First-principles data

•Ge≡Ge3 defect near the GeO2/Ge(001) interface in model 2, 2.3 Å into the Ge from interface 1, total charge 0, reaction: Ge• + H2 → Ge-H + H; LC-ωPBE (remark: one path at one site in one model; the released atom ends up bonded, not free; not checked against measurements); forward barrier: 1.30 eV
N DB with two Si back bonds near the Si3N4/GaN interfaces on the polar faces, 5.5 Å into the amorphous Si3N4 from interface 1, the Ga face, (0001), of GaN against Si3N4, total charge 0, reaction: N• + H2 → N-H + H; HSE06 (remark: one path at one site in one model; an end point may not be fully relaxed; more than one step, with one saddle converged; not checked against measurements); forward barrier: 0.06 eV
O vacancy near the o-HfO2(100)/a-SiO2 interface, 0.7 Å into the orthorhombic HfO2 from interface 1, total charge 0, reaction: among the atoms of the O vacancy + H2, a step that breaks O-Si and forms Hf-O and Hf-H; r²SCAN (remark: one path at one site in one model; a more direct path may be much lower; the start was held apart, and is no minimum; a doubtful saddle; no saddle lies above both ends; not checked against measurements); forward barrier: 0.00 eV
regular Si-O bond near the interface of nitrided SiO2 on 4H-SiC(11-20), 0.7 Å into the amorphous SiO2 from interface 1, total charge 0, reaction: Si-O + H2 → Si-H + H-O; r²SCAN+rVV10 (remark: one path at one site in one model; not checked against measurements); forward barrier: 2.45 eV; reverse barrier: 0.56 eV; reaction energy (final less initial state): 1.89 eV
regular Si-Si bond near the nitrided SiO2/Si(001) interface, 1.2 Å into the Si from interface 1, total charge 0, reaction: Si-Si + H2 → Si-H + H-Si; HISS (remark: one path at one site in one model; not checked against measurements); forward barrier: 2.38 eV; reverse barrier: 1.47 eV; reaction energy (final less initial state): 0.91 eV
a Si dangling bond (backed by three Si) near the interface of Al2O3 on Si(001), 0.9 Å into the Si from interface 1, the upper (001) face of Si against Al2O3, total charge 0, reaction: Si• + HF → Si-F + H; HISS (remark: one path at one site in one model; the start was held apart, and is no minimum; the released atom ends up bonded, not free; more than one step, with one saddle converged; the path dips below its start; not checked against measurements); forward barrier: 0.73 eV
V_O near an interface of Hf0.5Zr0.5O2/SiO2/Si(001), 0.9 Å into the amorphous SiO2 from interface 2, the first interface of SiO2 with Hf0.5Zr0.5O2, total charge +1, reaction: H in the O vacancy → the vacancy + H on a nearby anion; HSE06 (remark: one path at one site in one model; not checked against measurements); forward barrier: 2.88 eV; reverse barrier: 0.74 eV; reaction energy (final less initial state): 2.14 eV
regular Zn-O bond near the a-SiO2/a-InGaZnO4 interface, 0.6 Å into the amorphous SiO2 from interface 1, total charge 0, reaction: Zn-O + H2 → Zn-H + H-O; RPBE (remark: one path at one site in one model; not checked against measurements); forward barrier: 2.63 eV; reverse barrier: 0.22 eV; reaction energy (final less initial state): 2.41 eV